First-principles data

- reaction Co(iPr-amd)2(g) + 6 HCHO(g) → Co(s) + 6 C2H2(g) + 4 HCN(g) + 6 CO(g) + 15 H2(g), iPr-amd: N,N'-diisopropylacetamidinate: rev-vdW-DF2 (remark: this method missed its lab check, putting depositions too far uphill) electronic reaction energy 27.09 eV, reaction free energy with each gas at 1 bar (200 °C) 7.01 eV, reaction free energy with each gas at 1 bar (300 °C) 3.64 eV, reaction free energy with each gas at 1 bar (400 °C) 0.22 eV
- the reaction Ir(CH2CHCH2)(CO)3(g) + 19/4 O2(g) → Ir(s) + 6 CO2(g) + 2 H2(g) + 1/2 H2O(g): r2SCAN+rVV10//rev-vdW-DF2 (remark: this method missed its lab check, putting depositions too far uphill) electronic reaction energy -20.55 eV, reaction free energy with each gas at 1 bar (200 °C) -21.92 eV, reaction free energy with each gas at 1 bar (300 °C) -22.17 eV, reaction free energy with each gas at 1 bar (400 °C) -22.42 eV
- reaction Cu(P(CH3)3)Cp(g) + 2 [AlH(CH3)2]2(g) → CuAl(s) + Al(CH3)2Cp(g) + 2 Al(CH3)3(g) + P(CH3)3(g) + 2 H2(g): rev-vdW-DF2 (remark: this method missed its lab check, putting depositions too far uphill) electronic reaction energy 0.20 eV, reaction free energy with each gas at 1 bar (200 °C) -1.93 eV, reaction free energy with each gas at 1 bar (300 °C) -2.33 eV, reaction free energy with each gas at 1 bar (400 °C) -2.73 eV
- reaction Cu(acac)2(g) + [Al(N(CH3)2)3]2(g) → Cu(s) + 2 Al(N(CH3)2)2(acac)(g) + 2 CH3NCH2(g) + H2(g), acac: acetylacetonate: optB88-vdW//rev-vdW-DF2 (remark: this method missed its lab check, putting depositions too far uphill) electronic reaction energy 0.01 eV, reaction free energy with each gas at 1 bar (200 °C) -2.77 eV, reaction free energy with each gas at 1 bar (300 °C) -3.26 eV, reaction free energy with each gas at 1 bar (400 °C) -3.75 eV
- reaction Cu(acac)2(g) → Cu(s) + 9/2 C(s) + 2 CO2(g) + 7/2 CH4(g), acac: acetylacetonate: rev-vdW-DF2 (remark: this method missed its lab check, putting depositions too far uphill) electronic reaction energy -3.47 eV, reaction free energy with each gas at 1 bar (200 °C) -6.43 eV, reaction free energy with each gas at 1 bar (300 °C) -6.98 eV, reaction free energy with each gas at 1 bar (400 °C) -7.52 eV
- MoI4/SiH3CH3 process 5 MoI4 (gas) + 8 SiH3CH3 (gas) -> Mo5Si3 (solid) + 5 SiI4 (gas) + 8 H2 (gas) + 8 CH4 (gas): rev-vdW-DF2 (remark: this method missed its lab check, putting depositions too far uphill) electronic reaction energy -14.22 eV, reaction free energy with each gas at 1 bar (200 °C) -16.88 eV, reaction free energy with each gas at 1 bar (300 °C) -17.45 eV, reaction free energy with each gas at 1 bar (400 °C) -18.03 eV
- reaction NiCp(NO)(g) + 11/2 O2(g) → Ni(s) + 5 CO2(g) + 3/2 H2(g) + NO(g) + H2O(g): r2SCAN+rVV10//rev-vdW-DF2 (remark: this method missed its lab check, putting depositions too far uphill) electronic reaction energy -21.63 eV, reaction free energy with each gas at 1 bar (200 °C) -22.87 eV, reaction free energy with each gas at 1 bar (300 °C) -23.09 eV, reaction free energy with each gas at 1 bar (400 °C) -23.33 eV
- TiF4(g) + 6 SiH3Cl(g) → TiSi2(s) + SiF4(g) + 3 SiCl2(g) + 9 H2(g): RPBE//rev-vdW-DF2 (remark: this method missed its lab check, putting depositions too far uphill) electronic reaction energy 3.34 eV, reaction free energy with each gas at 1 bar (200 °C) -0.17 eV, reaction free energy with each gas at 1 bar (300 °C) -0.81 eV, reaction free energy with each gas at 1 bar (400 °C) -1.47 eV
- reaction 5 Sc(N(CH3)2)3(g) + 9/2 SiCl4(g) → Sc5Si3(s) + 11 CH3NCH2(g) + 3/2 SiCl2(g) + 4 HCN(g) + 4 CH4(g) + 15 HCl(g): rev-vdW-DF2 (remark: this method missed its lab check, putting depositions too far uphill) electronic reaction energy 30.03 eV, reaction free energy with each gas at 1 bar (200 °C) 9.22 eV, reaction free energy with each gas at 1 bar (300 °C) 5.45 eV, reaction free energy with each gas at 1 bar (400 °C) 1.68 eV
- deposition of solid NiAl by Ni(CH2CHCH2)2(g) + 3 Al(CH3)3(g) + 5/2 H2(g) → NiAl(s) + 2 Al(CH2CHCH2)(CH3)2(g) + 5 CH4(g): optB88-vdW//rev-vdW-DF2 (remark: this method missed its lab check, putting depositions too far uphill) electronic reaction energy -5.26 eV, reaction free energy with each gas at 1 bar (200 °C) -4.63 eV, reaction free energy with each gas at 1 bar (300 °C) -4.60 eV, reaction free energy with each gas at 1 bar (400 °C) -4.55 eV
- reaction 3 HfF4(g) + 4 NH3(g) → Hf3N4(s) + 12 HF(g): optB88-vdW//rev-vdW-DF2 (remark: this method missed its lab check, putting depositions too far uphill) electronic reaction energy 10.98 eV, reaction free energy with each gas at 1 bar (200 °C) 8.08 eV, reaction free energy with each gas at 1 bar (300 °C) 7.56 eV, reaction free energy with each gas at 1 bar (400 °C) 7.03 eV
- the reaction 8 AlH3(N(CH3)3)(g) + 1/2 [RuCl4]2(g) → RuAl6(s) + 2 AlHCl2(g) + 8 N(CH3)3(g) + 11 H2(g): optB88-vdW//rev-vdW-DF2 (remark: this method missed its lab check, putting depositions too far uphill) electronic reaction energy -5.42 eV, reaction free energy with each gas at 1 bar (200 °C) -13.29 eV, reaction free energy with each gas at 1 bar (300 °C) -14.81 eV, reaction free energy with each gas at 1 bar (400 °C) -16.34 eV